Calculated properties

Calculations on MnFr2I4Cl2 (space group I4/mmm) with DFT-r2SCAN (remark: doubtful: the cell and its end members may not have kept one structure) yield an enthalpy of mixing ΔH_mix from the Fm-3m end members Fr2MnCl6 and Fr2MnI6 of 10.64 meV per atom.